First-principles data

tetragonal Co₉V₂Zn [#123] / r2SCAN / 3d-projected local density of states at the Fermi level per eV per vanadium atom 0.34 / 3d-projected local density of states at the Fermi level per eV per cobalt atom 0.91 / 3d-projected local density of states at the Fermi level per eV per zinc atom 0.013
orthorhombic Co₅PdSc₆ [#65] / r2SCAN / 3d-projected local density of states at the Fermi level per eV per scandium atom 0.32 / 3d-projected local density of states at the Fermi level per eV per cobalt atom 0.14 / 4d-projected local density of states at the Fermi level per eV per palladium atom 0.059
CoNiP2 [Pmc21] / r2SCAN / 3d-projected local density of states at the Fermi level per eV per cobalt atom 0.72 / 3d-projected local density of states at the Fermi level per eV per nickel atom 0.40 / 3p-projected local density of states at the Fermi level per eV per phosphorus atom 0.28
tetragonal Ag₃Ba₂CuSb₄ [#115] / r2SCAN+rVV10 / 5d-projected local density of states at the Fermi level per eV per barium atom 0.23 / 3d-projected local density of states at the Fermi level per eV per copper atom 0.17 / 4d-projected local density of states at the Fermi level per eV per silver atom 0.089 / 5s-projected local density of states at the Fermi level per eV per antimony atom 0.031 / 5p-projected local density of states at the Fermi level per eV per antimony atom 0.51
La8Sb3AsTe4 [R-3m] / r2SCAN+rVV10 / 5d-projected local density of states at the Fermi level per eV per lanthanum atom 0.63 / 4f-projected local density of states at the Fermi level per eV per lanthanum atom 0.11 / 5s-projected local density of states at the Fermi level per eV per antimony atom 0.002 / 5p-projected local density of states at the Fermi level per eV per antimony atom 0.075 / 4s-projected local density of states at the Fermi level per eV per arsenic atom 0.003 / 4p-projected local density of states at the Fermi level per eV per arsenic atom 0.052
Sr3Au2Al4 [C2/m] / r2SCAN / 4d-projected local density of states at the Fermi level per eV per strontium atom 0.50 / 5d-projected local density of states at the Fermi level per eV per gold atom 0.082 / 3p-projected local density of states at the Fermi level per eV per aluminum atom 0.53
tetragonal Ba₂CaMg₃Sn₄ [#115] / r2SCAN / 5d-projected local density of states at the Fermi level per eV per barium atom 0.24 / 3d-projected local density of states at the Fermi level per eV per calcium atom 0.39 / 5s-projected local density of states at the Fermi level per eV per tin atom 0.023 / 5p-projected local density of states at the Fermi level per eV per tin atom 0.56
monoclinic AuPdY₂ [#11] / r2SCAN / 4d-projected local density of states at the Fermi level per eV per yttrium atom 0.74 / 4d-projected local density of states at the Fermi level per eV per palladium atom 0.082 / 5d-projected local density of states at the Fermi level per eV per gold atom 0.042
rhombohedral LaMg₆Y [#166] / r2SCAN / 5d-projected local density of states at the Fermi level per eV per lanthanum atom 1.15 / 4f-projected local density of states at the Fermi level per eV per lanthanum atom 0.11 / 4d-projected local density of states at the Fermi level per eV per yttrium atom 0.98
AgCu3Co4O12 [Im-3] / r2SCAN+U / 4d-projected local density of states at the Fermi level per eV per silver atom 1.71 / 3d-projected local density of states at the Fermi level per eV per copper atom 0.076 / 3d-projected local density of states at the Fermi level per eV per cobalt atom 0.36 / 2p-projected local density of states at the Fermi level per eV per oxygen atom 0.59
tetragonal Ag₂AlSc₃ [#123] / r2SCAN / 3d-projected local density of states at the Fermi level per eV per scandium atom 0.73 / 4d-projected local density of states at the Fermi level per eV per silver atom 0.056 / 3p-projected local density of states at the Fermi level per eV per aluminum atom 0.18
monoclinic Ag₂PtSc₈ [#12] / r2SCAN / 3d-projected local density of states at the Fermi level per eV per scandium atom 0.48 / 5d-projected local density of states at the Fermi level per eV per platinum atom 0.13 / 4d-projected local density of states at the Fermi level per eV per silver atom 0.037
BaAu2Sn [R-3m] / r2SCAN / 5d-projected local density of states at the Fermi level per eV per barium atom 0.37 / 5d-projected local density of states at the Fermi level per eV per gold atom 0.067 / 5s-projected local density of states at the Fermi level per eV per tin atom 0.088 / 5p-projected local density of states at the Fermi level per eV per tin atom 0.48
tetragonal CrGaIr₂ [#123] / r2SCAN / 5d-projected local density of states at the Fermi level per eV per iridium atom 0.30 / 3d-projected local density of states at the Fermi level per eV per chromium atom 0.47 / 4s-projected local density of states at the Fermi level per eV per gallium atom 0.015 / 4p-projected local density of states at the Fermi level per eV per gallium atom 0.090
tetragonal CoIrLaP₂ [#119] / r2SCAN / 5d-projected local density of states at the Fermi level per eV per lanthanum atom 0.59 / 4f-projected local density of states at the Fermi level per eV per lanthanum atom 0.099 / 3d-projected local density of states at the Fermi level per eV per cobalt atom 0.76 / 5d-projected local density of states at the Fermi level per eV per iridium atom 0.50 / 3p-projected local density of states at the Fermi level per eV per phosphorus atom 0.30
cubic CY₆Zn₂₃ [#225] / r2SCAN / 4d-projected local density of states at the Fermi level per eV per yttrium atom 0.74 / 3d-projected local density of states at the Fermi level per eV per zinc atom 0.009 / 2p-projected local density of states at the Fermi level per eV per carbon atom 0.10